Computed values

| crystal | symmetry | case | method | electron affinity [eV] | experimental value |
|---|---|---|---|---|---|
| orthorhombic BaCu2S2 | - | (2 1 0) facet, S termination above S and Ba, from the bulk band edges | HSE06 | 2.66 | - |
| tetragonal Ba3ZrS5 | I4/mcm | (1 1 2) facet, half a layer of Ba4S2 termination above 2 S, from the bulk band edges | HSE06 | 1.54 | - |
| trigonal SiC | P3m1 | (11-20) facet, SiC termination above SiC, from the bulk band edges | HSE06 | 3.82 | SiC (4H, P63mc): electron affinity 3.7 eV |
| rhombohedral LiZr2(AsO4)3 | R-3c | (01-12) facet, half a layer of Li termination above O, from the bulk band edges | r2SCAN | 3.78 | - |
| orthorhombic ZnSn2O5 | Cmcm | (1 1 0) facet, 2 O termination above O, from the bulk band edges | r2SCAN | 5.04 | - |
| orthorhombic HgZn2S3 | Fdd2 | (0 1 0) facet, HgZnS2 termination above S, from the bulk band edges | HSE06 | 4.46 | - |
| tetragonal BaAg4Te3 | P4/mmm | (1 0 0) facet, half a layer of Ag2Te2 termination above BaAg2Te, from the bulk band edges | r2SCAN+rVV10 | 4.55 | - |
| orthorhombic Ba5Sb4 | Cmce | (2 0 1) facet, half a layer of Ba termination above Ba and 2 Sb, from the bulk band edges | HSE06 | 2.45 | - |
| K2NiZr2F12·6H2O | P21/c | (100) surface, ending in F over H, from the bulk band edges | r2SCAN+U | 1.89 | - |
| monoclinic CaP4 | P2_1/c | (0 0 1) facet, P termination above P and P, from the bulk band edges | HSE06 | 4.36 | - |
| alpha-dicalcium silicate hydrate (Ca2SiO3(OH)2) | - | (0 0 1) facet, Ca termination above O, from the bulk band edges | r2SCAN | 0.66 | - |
| monoclinic BaSnGeO5 | C2/c | (1 1 0) facet, O termination above Ba, from the bulk band edges | HSE06 | 4.14 | - |
| chekhovichite (Bi2Te2O5(TeO3)2) | - | (0 1 1) facet, O termination above BiTeO, O and TeO, from the bulk band edges | r2SCAN | 2.49 | - |
| Ga4AsP3 | P-43m | (100) surface, ending in half a plane of AsP over 2 Ga, from the bulk band edges | r2SCAN | 3.90 | - |
| monoclinic C16H12CoN6S2 | C2/c | (2 0 1) facet, H termination above S (out of C2HNS), H (out of C2HNS), C (out of CH), C2H, H (out of CHN), half a layer of H2N2, CN (out of CHN), C, H (out of CH), C, H, C2NS (out of C2HNS), Co, C2HN (out of C2HNS) and C, from the bulk band edges | HSE06 | 2.58 | - |
| monoclinic AgSbSO2F6 | P2_1/c | (0 1 0) facet, O (out of SO) termination above F, O, S (out of SO), 2 F, Ag (out of AgSb), Sb (out of AgSb), 2 F, O (out of SO), F, F, F, O, S (out of SO) and 2 F, from the bulk band edges | r2SCAN | 5.69 | - |
| cubic Zn3BeTe4 | P-43m | (1 1 0) facet, ZnBeTe2 termination above Te, from the bulk band edges | r2SCAN+rVV10 | 3.16 | - |
| cubic Cs3BiO3 | P2_13 | (1 0 0) facet, Cs2O termination above O, from the bulk band edges | HSE06 | -0.23 | - |
| Gd4Al4O11 | Pm | (001) surface, ending in 2 O over Gd, Al2O and O, from the bulk band edges | HSE06 | 1.38 | - |
| trigonal BaBPO5 | P3_221 | (21-30) facet, O (out of BO2) termination above BaPO2 (out of Ba2BP2O2), O, half a layer of O, BaP, BO (out of BO2), O, 2 O (out of 3 O), O, BO2, BaBPO2 (out of Ba2BP2O2), O, half a layer of O and BaP, from the bulk band edges | HSE06 | 0.53 | - |
| monoclinic Ca3CuIrO6 | C2/c | (1 1 0) facet, O termination above Ca, from the bulk band edges | r2SCAN | 3.66 | - |
| orthorhombic MoO3 | Pna2_1 | (1 1 0) facet, half a layer of O termination above half a layer of O and Mo2O3, from the bulk band edges | r2SCAN | 5.88 | MoO3 (Pnma): electron affinity 6.4 eV |
| tetragonal Ba3SrTi4O12 | I4mm | (1 1 0) facet, half a layer of O termination above Ba2Ti2O2, from the bulk band edges | HSE06 | 3.40 | - |
| monoclinic TaNbO5 | Cc | (2 0 -1) facet, O termination above O, O, Ta, half a layer of O and Nb, from the bulk band edges | HSE06 | 6.15 | - |
| tetragonal Ca6MoO8 | I4/mmm | (0 0 1) facet, Ca2MoO4 termination above O, from the bulk band edges | r2SCAN+U | 1.64 | - |
| triclinic Cr7(PO4)6 | P-1 | (0 1 0) facet, O (out of CrO3) termination above CrO2 (out of CrO3) and P, from the bulk band edges | r2SCAN+U | 4.06 | - |
| rhombohedral SrZr4(AsO4)6 | R-3 | (01-12) facet, As termination above O, from the bulk band edges | HSE06 | 2.05 | - |
| orthorhombic Ca5Se4S | Immm | (0 0 1) facet, half a layer of CaSe termination above CaSe and CaS, from the bulk band edges | r2SCAN+rVV10 | 2.55 | - |
| rhombohedral CuScO2 | - | (01-15) facet, half a layer of ScO2 termination above Cu, from the bulk band edges | HSE06 | 2.41 | - |
| orthorhombic CaMgSnO4 | Imma | (0 0 1) facet, Ca termination above 2 O, from the bulk band edges | r2SCAN | 1.88 | - |
| monoclinic Ba2LaMoO6 | C2/m | (3 1 -1) facet, O termination above O and O, from the bulk band edges | r2SCAN+U | 2.83 | - |
| Ag2MgGeS4 | I-4 | (112) surface, ending in S over 2 S, from the bulk band edges | HSE06 | 4.63 | - |